Task: estimate the PET-OMat-S (machine-learned potential) result for PbCd2GeAs4 (I-4).
Answer: energy of formation -0.02 eV/atom

Task: estimate the PBEsol result for VZrSiGe (Pmm2).
Answer: energy of formation -0.46 eV/atom